DFT results

* Mo2CrNbN4 (P-3m1): HSE12s minimum optical phonon frequency ω_min at the Γ point (imaginary modes negative) 133.2 cm-1